Calculated properties

DFT-PBEsol gives ZrWN [Imma] (constrained to the TiWN lattice) an e-ph coupling constant of 0.344 and an electronic MFP λe (T = 300 K) of 8.220 nm.
DFT (r2SCAN) predicts that Sr2PdSn3 [Cm] has an e-ph coupling constant of 0.312 and an electronic MFP λe (T = 300 K) of 8.143 nm.
DFT (r2SCAN) predicts that TaIr [Pnma] has an e-ph coupling constant of 0.413 and an electronic MFP λe (T = 300 K) of 4.790 nm.
DFT (r2SCAN) gives Sr2TiAlO6 [Fm-3m] an e-ph coupling constant of 0.158 and an electronic MFP λe (T = 300 K) of 7.285 nm.
DFT-PBEsol gives Y2ZnAl [P4/mmm] (remark: doubtful: two programs disagree under PBEsol) an e-ph coupling constant of 0.341.
DFT (r2SCAN) predicts that Ta2TiN3 [Amm2] has an e-ph coupling constant of 0.428 and an electronic MFP λe (T = 300 K) of 3.740 nm.
DFT-PBEsol gives AlCu [Cmcm] an e-ph coupling constant of 0.318 and an electronic MFP λe (T = 300 K) of 17.96 nm.
DFT (r2SCAN) gives Zr3WSi2 [Fmm2] an e-ph coupling constant of 0.406 and an electronic MFP λe (T = 300 K) of 4.681 nm.
DFT-PBEsol predicts that MgYPdRh [F-43m] (constrained to the MgYPdAg lattice) has an e-ph coupling constant of 0.281 and an electronic MFP λe (T = 300 K) of 8.836 nm.
DFT (r2SCAN) gives ordered Mg0.5Zn0.5Pd [Cmmm] an e-ph coupling constant of 0.183 and an electronic MFP λe (T = 300 K) of 27.72 nm.
DFT-PBEsol gives CaCuO2 [P4/mmm] (+1.6% biaxial strain in the (110) plane, other dimensions held) an e-ph coupling constant of 0.124 and an electronic MFP λe (T = 300 K) of 27.20 nm.
DFT-PBEsol predicts that TiVB4 [P6/mmm] (SL with (m, n) = (1, 1)) has an e-ph coupling constant of 0.277 and an electronic MFP λe (T = 300 K) of 13.12 nm.
DFT (r2SCAN) gives Ti2NbSb [Ama2] (remark: doubtful) an e-ph coupling constant of 1.378 and an electronic MFP λe (T = 300 K) of 0.914 nm.
DFT-PBEsol gives TaZr2MoP4 [Pmm2] (constrained to the TaNb2MoP4 lattice) an e-ph coupling constant of 0.551 and an electronic MFP λe (T = 300 K) of 2.857 nm.
DFT-PBEsol predicts that RuCuAl2 [Cm] (on the lattice of NiCuAl2) has an e-ph coupling constant of 0.271 and an electronic MFP λe (T = 300 K) of 9.977 nm.
DFT (r2SCAN) gives Ti4AuSnC2 [P-6m2] (constrained to the V4AuSnC2 lattice) (remark: doubtful) an e-ph coupling constant of 0.804.
DFT (r2SCAN) gives HfAg2Zn [Fm-3m] an e-ph coupling constant of 0.498 and an electronic MFP λe (T = 300 K) of 5.771 nm.
DFT-PBEsol gives VTi3Si2Ge2 [Pm] (constrained to the ZrTi3Si2Ge2 lattice) an e-ph coupling constant of 0.318 and an electronic MFP λe (T = 300 K) of 4.219 nm.
DFT-PBEsol predicts that NbTiMo2 [F-43m] (constrained to the NbWMo2 lattice) has an e-ph coupling constant of 0.582 and an electronic MFP λe (T = 300 K) of 5.012 nm.
DFT (r2SCAN) gives RuO2 [Pa-3] an e-ph coupling constant of 0.273 and an electronic MFP λe (T = 300 K) of 7.894 nm.
DFT (r2SCAN) gives Nb3Ru [Immm] an e-ph coupling constant of 0.337 and an electronic MFP λe (T = 300 K) of 10.90 nm.
DFT-PBEsol gives V6CuPd [Pm-3] (remark: doubtful) an e-ph coupling constant of 1.570 and an electronic MFP λe (T = 300 K) of 0.878 nm.
DFT (r2SCAN) predicts that tantalum diphosphide [Immm] (remark: doubtful) has an e-ph coupling constant of 0.144 and an electronic MFP λe (T = 300 K) of 16.66 nm.
DFT-PBEsol predicts that α-Ti [P63/mmc] (+0.5% biaxial strain in the (10-10) plane) has an e-ph coupling constant of 0.606 and an electronic MFP λe (T = 300 K) of 2.609 nm. Experimentally, unstrained Ti (P63/mmc) has an electron–phonon coupling constant of 0.38 (by McMillan's formula, from Tc and Debye temperature, mu* = 0.13).